1. ScAlO3 perovskite in Pnma, gap: G0W0: the Bethe-Salpeter equation (on r²SCAN's bands, from G0W0's gap) calculated optical gap (first bright exciton, based on the G₀W₀ band gap) 7.02 eV